r2SCAN+U run on rhombohedral VCr₃O₆ (space group R-3, No. 148) finished: ΔE_f = -2.4 eV atom⁻¹
HSE run on Ca3B2O4F4 (space group C2) finished: calculated electronic band gap = 7.4 eV
GGA-PBE run on monoclinic CrAsO₄ (space group P2₁/c, No. 14) finished: magnetic moment per atom = 0.0 μ_B/atom
G₀W₀@r2SCAN (with r2SCAN's spin-orbit coupling added) run on rhombohedral LaRbS₂ (space group R-3m, No. 166) finished: calculated G0W0+SOC direct band gap = 4.31 eV, calculated ΔE_g (direct minus fundamental, SOC-corrected G0W0) = 0.26 eV
r²SCAN run on tetragonal Cr₃AlMg₂Te₈ (space group P-4m2, No. 115) finished: ΔE_f = -0.5 eV atom⁻¹
r²SCAN run on orthorhombic Co₂Mn₄Ge₃ (space group Ima2, No. 46) finished: magnetic moment per atom = 1.1 μ_B/atom
r²SCAN run on hexagonal Pt₂GdB (space group P6₂22, No. 180) finished: magnetic moment per atom = 1.8 μ_B/atom
r²SCAN run on La2BeP4 (space group I-42d) finished: ΔE_f = -1.0 eV atom⁻¹
r²SCAN run on orthorhombic CoFe₃P₂ (space group Pmc2₁, No. 26) finished: mass per unit volume = 7.29 g/cm^3, signed distance to the hull of all other phases (positive above) = 4 meV atom⁻¹, cohesive energy per atom = 4.62 eV atom⁻¹, DOS at the Fermi level = 0.32 per eV per atom
HSE run on hexagonal SrNaP (space group P-62m, No. 189) finished: calculated minimum direct band gap = 2.01 eV
HSEsol run on CaCu4P2 (space group R-3m) finished: volume = 15 Å3/atom
r²SCAN run on triclinic Fe₄CuNa₃O₈ (space group P1, No. 1) finished: ΔE_f = -1.6 eV atom⁻¹
r2SCAN linear response, mean field run on Ba2Ag2NiO2S2 (space group I4/mmm) finished: mean-field Néel temperature T_N from linear-response theory = 321 K
HSE run on trigonal Cs₃As₅O₉ (space group P31m, No. 157) finished: calculated electronic band gap = 4.5 eV
r²SCAN run on cubic CoMg₃O₄ (space group Pm-3m, No. 221) finished: mass per unit volume = 4.36 g/cm^3, signed distance to the hull of all other phases (positive above) = 37 meV atom⁻¹, cohesive energy per atom = 5.14 eV atom⁻¹
r²SCAN run on orthorhombic ScYS₃ (space group Pnma, No. 62) finished: magnetic moment per atom = 0.0 μ_B/atom
r²SCAN run on rhombohedral Be₃B₁₄ (space group R3m, No. 160) finished: mass per unit volume = 2.46 g/cm^3, signed distance to the hull of all other phases (positive above) = 89 meV atom⁻¹, cohesive energy per atom = 5.77 eV atom⁻¹, DOS at the Fermi level = 0.14 per eV per atom
HSE run on trigonal Ca₂SrBr₆ (space group P321, No. 150) finished: calculated electronic band gap = 5.8 eV
r2SCAN+rVV10 run on RbScF4 (space group P4/mbm) finished: magnetic moment per atom = 0.0 μ_B/atom
r2SCAN+rVV10 run on rhombohedral ScYCl₆ (space group R3, No. 146) finished: mass per unit volume = 2.60 g/cm^3, signed distance to the hull of all other phases (positive above) = 12 meV atom⁻¹, cohesive energy per atom = 4.64 eV atom⁻¹
HSE run on trigonal Ba₂SiO₄ (space group P-3m1, No. 164) finished: calculated minimum direct band gap = 5.52 eV
DD-r2SCANH with spin-orbit coupling run on tetragonal MoCu₂Se₄ (space group I-42m, No. 121) finished: difference between the lowest direct and fundamental band gaps (E_dir − E_g) in DD-r2SCANH = 0.25 eV
r²SCAN run on tetragonal CrRb₃S₄ (space group P-42₁c, No. 114) finished: magnetic moment per atom = 0.0 μ_B/atom
r²SCAN run on trigonal Rb₂C₆I (space group P-3m1, No. 164) finished: ΔE_f = -0.4 eV atom⁻¹
r²SCAN run on monoclinic U₄BC₃ (space group C2/m, No. 12) finished: ΔE_f = -0.2 eV atom⁻¹
r2SCAN+rVV10 run on K2WCl6 (space group I4/m) finished: ΔE_f = -1.7 eV atom⁻¹ [experiment: K2WCl6 (Fm-3m): formation enthalpy -1359 kJ/mol (298 K, combustion calorimetry)]
r2SCAN+U run on orthorhombic NiNaO₂ (space group Cmcm, No. 63) finished: mass per unit volume = 4.77 g/cm^3, signed distance to the hull of all other phases (positive above) = 14 meV atom⁻¹ [experiment: NiNaO2 (monoclinic low-temperature form, C2/m): density 4.72 g/cm³]
r²SCAN run on hexagonal Sn₂Ca₆Ge (space group P-62m, No. 189) finished: volume = 31 Å3/atom
r²SCAN run on Ca2FeCo2Ge5 (space group Ibam) finished: magnetic moment per atom = 0.2 μ_B/atom
r2SCAN+U run on monoclinic TaTiCa₂O₆ (space group P2₁/m, No. 11) finished: ΔE_f = -3.4 eV atom⁻¹
HSE run on monoclinic TlCaN₃O₆ (space group Cm, No. 8) finished: calculated minimum direct band gap = 4.34 eV, mass per unit volume = 3.51 g/cm^3, signed distance to the hull of all other phases (positive above) = 155 meV atom⁻¹
DFT-LDA run on MnO(OH) (space group Cm) finished: largest atom-resolved magnetic moment = 2.89 μ_B, μ_0M = 0.00 T, energy of the lowest non-ferromagnetic order relative to the ferromagnetic state = -177 meV per magnetic atom